DFT results

Formula; Space group; Theory; Magnetic moment [μB per atom]
RhPd4InSe; No. 123; DFT-PBEsol; 0.00
KZrS2; P63/mmc; DFT-r2SCAN; 0.00
KNa2Cu3P2; No. 166; DFT-r2SCAN; 0.00
RhIr; C2/m; DFT-r2SCAN; 0.00
LaCuO3; No. 62; DFT-r2SCAN; 0.00
cubic calcium difluoride; -; r2SCAN+rVV10; 0.00
LiCuSn4Te5; No. 82; DFT-r2SCAN; 0.00
Na2LiGa3Te6; No. 122; r2SCAN+rVV10; 0.00